According to HSE06 on r²SCAN geometries, the nearest metal to an H on metal at an O vacancy holding two H (charge +2) in amorphous In-Ga-Zn oxide (In:Ga:Zn = 2:3:1) (remark: such values missed their lab check; a learned potential made the glass; some sites include a lasting rearrangement of the glass) has a size of the quadrupole coupling C_Q of ⁷¹Ga (mean over 8 sites where that is Ga) of 17.9 MHz, a size of the quadrupole coupling C_Q of ⁷¹Ga (lowest of 8 sites where that is Ga) of 7.3 MHz, a size of the quadrupole coupling C_Q of ⁷¹Ga (highest of 8 sites where that is Ga) of 28.6 MHz and a scatter (1σ) of the size of the quadrupole coupling C_Q of ⁷¹Ga (over 8 sites where that is Ga) of 7.5 MHz.
At the DFT (r2SCAN) level, a metal with a share of the trapped electrons at an O vacancy (charge 0) in amorphous phase of In-Ga-Zn-O with 4:2:3 cation stoichiometry (remark: such values missed their lab check; a learned potential made the glass; some sites may ionize in a larger cell) shows a size of the quadrupole coupling C_Q of ⁷¹Ga (mean over 11 sites where that is Ga) of 17.6 MHz, a size of the quadrupole coupling C_Q of ⁷¹Ga (lowest of 11 sites where that is Ga) of 10.0 MHz, a size of the quadrupole coupling C_Q of ⁷¹Ga (highest of 11 sites where that is Ga) of 25.4 MHz and a scatter (1σ) of the size of the quadrupole coupling C_Q of ⁷¹Ga (over 11 sites where that is Ga) of 6.0 MHz.